gaseous MoO2, name: molybdenum dioxide
functional: CCSD(T)//ωB97X-D3(BJ)
adiabatic IE: 8.46 eV

AlSb (F-43m, cubic), point defect Sn_{Al}
functional: DD-RSH-CAM
remark: a lower state may be missing; a charge may not be stable; this method missed its lab check on levels
emission FWHM at 300 K for hole capture in charge state 0: 0.21 eV

gas-phase dissociative ionization e⁻ + Co(CO)(NO)(SMe2) → Co(NO)(SMe2) + CO⁺ + 2 e⁻
functional: PBE0-D3(BJ)//ωB97X-D3(BJ)
remark: not checked against measurements
thermochemical threshold at 0 K: 15.63 eV

regular N atom near the interface of nitrided SiO2 on the polar faces of 4H-SiC, 1.1 Å into the amorphous SiO2 from interface 1, the Si face, (0001), of 4H-SiC against nitrided SiO2, total charge +1, reaction: H in a bond of the channel → H on the interface's N
functional: HSE06 + transition-state theory with a kT/h prefactor
remark: one path at one site in one model; not checked against measurements
decadic logarithm of the forward rate constant in 1/s, corrected for zero-point energy, at 125 °C: 8.7
decadic logarithm of the forward rate constant in 1/s, corrected for zero-point energy, at 400 °C: 10.6

hydroxylated rutile SnO2(110), with 4.7 terminal OH and 4.7 bridging OH per nm², (dimethylamino)trimethylsilane adsorbed, 1.29 nm² periodic slab model
functional: optB88-vdW//r2SCAN+rVV10
remark: not checked against measurements; a lower, reacted state exists; sensitive to the slab's thickness
molecular adsorption energy (negative if bound): -0.92 eV

reaction 2 NiCp2(g) + 1/2 Si2Cl6(g) + 7/2 H2(g) → Ni2Si(s) + 4 CpH(g) + 3 HCl(g)
functional: RPBE//rev-vdW-DF2
remark: this method missed its lab check, putting depositions too far uphill
electronic energy of reaction: -1.45 eV
reaction free energy at 200 °C with each gas at 1 bar: -2.16 eV
reaction free energy at 300 °C with each gas at 1 bar: -2.36 eV
reaction free energy at 400 °C with each gas at 1 bar: -2.55 eV

MoO2F2* + Si* → MoO2F* + SiF* on Mo(110)
functional: harmonic transition-state theory on optB88-vdW//rev-vdW-DF2
remark: the same calculation in rev-vdW-DF2 missed its lab check on barriers
log10 of the forward reaction rate per site in s⁻¹ at unit coverages and 200 °C: 8.2
log10 of the forward reaction rate per site in s⁻¹ at unit coverages and 300 °C: 9.0
log10 of the forward reaction rate per site in s⁻¹ at unit coverages and 400 °C: 9.5
common logarithm of the rate constant of the back reaction in s⁻¹ per site, at 300 °C and unit coverages: 4.2

glassy InGaZnO4, Zn atom (neighbours O at 1.85, 1.90 and 2.00 Å; nearest metal Zn at 3.00 Å; 2.04 Å from the defect) at an O vacancy (charge +2; the missing O was bonded to 1 Ga and 2 Zn; nearest metals Zn at 2.0 Å, Zn at 2.0 Å, Ga at 2.6 Å, Ga at 2.9 Å and In at 3.7 Å)
functional: r²SCAN
remark: such values missed their lab check; a learned potential made the glass; includes a lasting rearrangement of the glass
⁶⁷Zn quadrupolar coupling constant C_Q: 48.3 MHz
quadrupolar asymmetry parameter ηQ: 0.57